DFT results

With scalar-relativistic ωB97M-V, we obtain for a pair of neutral S and Sb atoms in vacuum (energies in the center-of-mass system, classical scattering by the repulsive branch of the lowest state identified) (remark: not checked against measurements) a MTCS at 100 eV of 4.32 Å², a MTCS at 300 eV of 2.56 Å², a MTCS at 1000 eV of 1.33 Å² and a MTCS at 3000 eV of 0.638 Å².
Calculations on the gas-phase reaction Zn(CF3)Cl → Zn(CF3) + Cl with r2SCAN-D4//PBE0-D3(BJ) yield a bond dissociation enthalpy at 298 K of 435.9 kJ/mol.
Calculations on the gas-phase dissociative ionization e⁻ + TeBr → Te⁺ + Br + 2 e⁻ with PBE0-D3(BJ)//ωB97X-D3(BJ) (remark: not checked against measurements) yield a thermochemical reaction threshold ΔE(0 K) of 11.32 eV.
With PW6B95-D3(BJ)//ωB97X-D3(BJ), we obtain for the gas-phase ligand exchange Si(CH3)4 + AlH3 → SiH(CH3)3 + AlH2(CH3) (remark: not checked against measurements) an enthalpy change of the reaction at 298 K of -0.1 kJ/mol.
With rev-vdW-DF2 on r2SCAN+rVV10 geometries, we obtain for the reaction Al-O + CH3OH → Al-OCH3 + H-O of one molecule with one Al-O bond in Al₂O₃ in non-crystalline form (single reaction site picked for a low TS: breaking bond 2.08 Å, first shell of attacked Al 5 O, first shell of leaving O 3 Al, angles to the bond at leaving atom 88° and 125°) (remark: not checked against measurements; a learned potential made the glass; other bonds change too; the search is unsure in glasses with a metal) an initial-state energy (molecule next to the bond) referenced to the free gas and the bare glass of 1.37 eV.
With r2SCAN+rVV10, we obtain for polar orthorhombic (Pca21) ZrO₂ (in-plane cell vectors of the polar phase's (001) plane scaled by -1% biaxial strain, own orientation of lowest energy) (remark: not checked against measurements) an energy difference from the polar Pca2_1 film, E − E_film(Pca2_1) of 0.0 meV per formula unit.
Calculations on the gas-phase bond fission of CFClBrI yielding CFClI + Br with CCSD(T)//ωB97X-D3(BJ) (remark: not checked against measurements) yield a bond dissociation energy D_0 of 2.47 eV.
Calculations on a surface Si atom (bonded to O and 2 Si, and to F of the adsorbate; 1.5 Å below the adsorbate-free surface's top heavy atom) beside reacted hexafluorobutadiene (split into C4F5 (on Si) and F (on Si)) on Si(100)-(2×1) with one OH and one H coadsorbed on each dimer in a non-alternating arrangement along the row (0.85 nm⁻² coverage) with r2SCAN ΔSCF on r2SCAN+rVV10 geometries (remark: its lab check passed, but had no case like this; other products may be lower) yield a Si 2p3/2 BE (vs. E_vac of the adsorbate-free surface, one-point calibration to experiment) of 105.56 eV, a Si 2p3/2 CLS relative to the substrate component of 1.99 eV, a Si 2p3/2 BE shift from the substrate line (initial-state part only) of 1.12 eV and a Si 2p3/2 final-state shift vs. the substrate line of 0.87 eV.
Calculations on H_i at the 90° Si-core Shockley partial in the basal plane of SiC [P6₃mc, No. 186] (4H polytype, Burgers vector 1/3⟨1-100⟩, line along ⟨11-20⟩, glide plane (0001), core structure: glide set, with the double-period reconstruction, one defect per 12.3 Å of line) with r2SCAN (remark: not checked against measurements) yield an ε(+1/-1) − E_VBM,bulk at the core of 1.72 eV and a bulk defect level (+1/-1) above Ev of 1.35 eV.
With r2SCAN+rVV10, we obtain for pseudomorphic Rh on monolayer MoS2 (remark: this method missed its lab check on wetting) a layer 1 addition energy per atom, relative to the equilibrium bulk metal (negative: wets) of 1.80 eV, a ΔE per atom for adding monolayer 2 from unstrained bulk metal of 0.86 eV, a ΔE per atom for adding monolayer 3 from unstrained bulk metal of 0.56 eV, a surface energy change Δγ at 1 ML, with the film metal referenced to its bulk of 3.30 J/m² and an Eb(1 ML) = (E_slab + N E_atom − EML/slab)/N of 3.99 eV.
With HSE06, we obtain for interstitial hydrogen in low-density amorphous InGaZnO₄ (5.24 g/cm³) (per-site values, averaged) (remark: a learned potential made the glass; not checked against measurements; in r2SCAN it would probably ionise first at some sites) a lowest barrier for a single H hop between metal atoms, charge state -1 of 0.72 eV.
Calculations on perovskite-phase SrTiO₃ ((111) film clamped to the lattice of SrNbO3, space group Cc, pseudocubic axes a ≤ b ≤ c, single domain at 0 K and fixed strain) with PBEsol (remark: the same calculation in r2SCAN+rVV10 missed its lab check; the cell is polar, so this may be a frozen ferroelectric's response; omits the quantum motion that keeps real SrTiO3 non-polar) yield a relative permittivity normal to the film between −1 and +1 MV/cm of 61.8, a polarisation response to a 1 MV/cm field normal to the film, in the less polarisable sense of 5.16 μC/cm2 and a volumetric energy storage density (ESD) at 1 MV/cm across the film thickness in the stiffer bias polarity of 2.58 J/cm³.
With r2SCAN+rVV10, we obtain for a polar tetragonal (P4mm) KNbO₃(001) slab between the (001) faces of two short-circuited aluminum electrodes (16 cation planes thick, ending in NbO2 below and KO above, fcc Al strained to fit the film, abrupt single-domain model, polarized away from the top interface, planes counted from the interface that the polarization points away from) (remark: not checked against measurements; an electrode reconstructed) a layer-resolved density of states at EF for cation layer 13 of 0.0044 per eV per cation, a layer-resolved density of states at EF for cation layer 14 of 0.32 per eV per cation, a layer-resolved density of states at EF for cation layer 15 of 0.0090 per eV per cation and a layer-resolved density of states at EF for cation layer 16 of 0.72 per eV per cation.
Calculations on the reaction Ru(EtCp)(dmpd)* + O* → Ru(CH3C(CH2)CHC(CH2)CH2)(EtCp)* + OH* on Ru(10-15) (dmpd: 2,4-dimethylpentadienyl) with harmonic transition-state theory on optB88-vdW//rev-vdW-DF2 (remark: the same calculation in rev-vdW-DF2 missed its lab check on barriers; the barrier may be too low, as DFT didn't follow the whole path; the barrier may be far too high, as the path may not begin at the reactant's lowest pose) yield a log10 of the forward rate constant in site⁻¹ s⁻¹ at 200 °C and unit coverages of -10.9, a log10 of the forward rate constant in site⁻¹ s⁻¹ at 300 °C and unit coverages of -7.0, a log10 of the forward rate constant in site⁻¹ s⁻¹ at 400 °C and unit coverages of -4.2 and a lg(k_rev/s⁻¹) at 300 °C, site-normalised, unit coverages of -15.0.
Calculations on an ordered monolayer of the phosphonic acid C12H27O3P (R-PO(OH)2 → RPO3* + H2, R = dodecyl) on bare Mo(110) surface with rev-vdW-DF2 (remark: this kind of calculation missed its lab check) yield a surface density that minimises the energy per adsorbed molecule (3.58, 4.09 and 4.77 compared) of 3.58 molecules/nm².
Calculations on the surface reaction CH₃C_ads → CH₃_ads + C_ads at the Hf/N-terminated (100) surface of HfN with rev-vdW-DF2 (remark: not checked against measurements; the program warned about an electronic state) yield a reaction energy for separately adsorbed reactants and products of -0.13 eV.